Calculated properties

MACE-MPA-0 (machine-learned potential) run on In3Ga2Te5 [C2/m] finished: VRH shear modulus G = 18.11 GPa, Young's modulus E in the Hill approximation = 47.04 GPa, C11 = 61.90 GPa, C12 = 25.23 GPa, C13 = 29.66 GPa, C33 = 58.32 GPa
PBEsol run on LiTaCoAl [F-43m] finished: VRH shear modulus G = 109.9 GPa, Young's modulus E in the Hill approximation = 269.6 GPa, C11 = 280.0 GPa, C12 = 106.2 GPa, C44 = 128.7 GPa, Voigt-Reuss-Hill Poisson ratio ν_VRH = 0.226
PET-OMAD-S (machine-learned potential) run on lanthanum silver gold silicide (La4AgAuSi4) [Cm] finished: VRH shear modulus G = 41.09 GPa, Young's modulus E in the Hill approximation = 103.2 GPa, maximum zone-centre vibrational frequency of the computational cell = 400.1 cm-1, excess enthalpy over a mechanical mixture of C2/m La2AgSi2 and C2/m La2AuSi2 = -0.710 meV per atom, Voigt-Reuss-Hill Poisson ratio ν_VRH = 0.256, v_L (polycrystal) = 4.227 km s⁻¹
PET-OMat-S (machine-learned potential) run on C4Mg3N8Zn [R-3m] finished: VRH shear modulus G = 29.22 GPa, Young's modulus E in the Hill approximation = 79.28 GPa, C11 = 128.7 GPa, C12 = 38.40 GPa, C13 = 59.51 GPa, C33 = 353.2 GPa
PET-MAD-S 1.6 (machine-learned potential) run on CdHg3P8Si2Sn2 [C2] finished: VRH shear modulus G = 31.85 GPa, Young's modulus E in the Hill approximation = 82.56 GPa, maximum zone-centre vibrational frequency of the computational cell = 499.4 cm-1, excess enthalpy over a mechanical mixture of Ama2 Hg2SnSiP4 and Ama2 Cd2SnSiP4 = 0.157 meV per atom, Voigt-Reuss-Hill Poisson ratio ν_VRH = 0.296, v_L (polycrystal) = 4.436 km s⁻¹
SevenNet-l3i5 (machine-learned potential) run on AgBrCl5Cs2Cu [Fmm2] finished: VRH shear modulus G = 6.68 GPa, Young's modulus E in the Hill approximation = 17.27 GPa, maximum zone-centre vibrational frequency of the computational cell = 317.1 cm-1, excess enthalpy over a mechanical mixture of I4/mmm Cs2AgCuBr6 and I4/mmm Cs2AgCuCl6 = -1.525 meV per atom, Voigt-Reuss-Hill Poisson ratio ν_VRH = 0.294, v_L (polycrystal) = 2.452 km s⁻¹
LDA run on S4Se2Sn3 [P3m1] finished: VRH shear modulus G = 22.25 GPa, Young's modulus E in the Hill approximation = 55.86 GPa, C11 = 124.6 GPa, C12 = 35.94 GPa
MACE-MPA-0 (machine-learned potential) run on Cr8Co [I4/mmm] finished: VRH shear modulus G = 108.4 GPa, Young's modulus E in the Hill approximation = 270.0 GPa, C11 = 338.3 GPa, C12 = 93.03 GPa, C13 = 97.11 GPa, C33 = 341.1 GPa
PET-OMAD-S+D3(BJ) (machine-learned potential) run on AlIn2GaTeSeS2 [Pm] finished: VRH shear modulus G = 20.24 GPa, Young's modulus E in the Hill approximation = 52.17 GPa, maximum zone-centre vibrational frequency of the computational cell = 378.6 cm-1, Voigt-Reuss-Hill Poisson ratio ν_VRH = 0.289, v_L (polycrystal) = 3.499 km s⁻¹, v_t (polycrystal) = 1.906 km s⁻¹
PBEsol run on Cd4MgS3Te2 [I-4m2] finished: VRH shear modulus G = 14.66 GPa, Young's modulus E in the Hill approximation = 40.12 GPa, C11 = 78.56 GPa, C12 = 31.23 GPa, C13 = 44.44 GPa
MACE-MPA-0 (machine-learned potential) run on hafnium titanium nickel silicide (Hf3TiNi4Si4) [P-43m] finished: VRH shear modulus G = 76.30 GPa, Young's modulus E in the Hill approximation = 197.1 GPa, maximum zone-centre vibrational frequency of the computational cell = 331.6 cm-1, excess enthalpy over a mechanical mixture of F-43m TiNiSi and F-43m HfNiSi = 2.596 meV per atom, Voigt-Reuss-Hill Poisson ratio ν_VRH = 0.292, v_L (polycrystal) = 5.605 km s⁻¹
MACE-MPA-0 (machine-learned potential) run on V9W intermetallic [P21/m] finished: VRH shear modulus G = 34.84 GPa, Young's modulus E in the Hill approximation = 98.71 GPa, Voigt-Reuss-Hill Poisson ratio ν_VRH = 0.416, v_L (polycrystal) = 5.575 km s⁻¹, v_t (polycrystal) = 2.109 km s⁻¹, θ_D from the mean sound velocity = 298.3 K
MACE-MPA-0 (machine-learned potential) run on NbAu2Ag intermetallic [R3m] finished: VRH shear modulus G = 22.94 GPa, Young's modulus E in the Hill approximation = 64.84 GPa, C11 = 147.7 GPa, C12 = 124.5 GPa, C13 = 94.80 GPa, C33 = 198.6 GPa
PET-OMat-S (machine-learned potential) run on AuNi3Sn3 intermetallic [Cm] finished: VRH shear modulus G = 36.28 GPa, Young's modulus E in the Hill approximation = 97.45 GPa, Voigt-Reuss-Hill Poisson ratio ν_VRH = 0.343, v_L (polycrystal) = 3.938 km s⁻¹, v_t (polycrystal) = 1.925 km s⁻¹, θ_D from the mean sound velocity = 247.2 K
PET-MAD-S 1.6 (machine-learned potential) run on Sc2Hf3ZrZn6 intermetallic [I4mm] finished: VRH shear modulus G = 30.25 GPa, Young's modulus E in the Hill approximation = 82.12 GPa, maximum zone-centre vibrational frequency of the computational cell = 241.7 cm-1, excess enthalpy over a mechanical mixture of P4/mmm ScZr2Zn3 and P4/mmm ScHf2Zn3 = 0.783 meV per atom, Voigt-Reuss-Hill Poisson ratio ν_VRH = 0.358, v_L (polycrystal) = 4.004 km s⁻¹
PET-OMat-S (machine-learned potential) run on AsInMg2N4 [Pmn21] finished: VRH shear modulus G = 71.47 GPa, Young's modulus E in the Hill approximation = 180.3 GPa, maximum zone-centre vibrational frequency of the computational cell = 737.1 cm-1, Voigt-Reuss-Hill Poisson ratio ν_VRH = 0.261, v_L (polycrystal) = 6.909 km s⁻¹, v_t (polycrystal) = 3.928 km s⁻¹